crystal, symmetry, case, method, result
GdGa0.75Ti0.25O3, "Pnma, No. 62", random solid solution, r²SCAN+U, mixing energy 3.8 meV/atom; interaction parameter 0.101 eV per shared site; net spin moment 1.35 μB/atom; density 7.86 g/cm³; volume above Vegard's law 0.1 %
Al0.933Rh0.067P, F-43m, random alloy, r²SCAN, mixing energy 51.9 meV/atom; interaction parameter 1.668 eV per shared site; density 2.57 g/cm³; volume above Vegard's law 0.1 %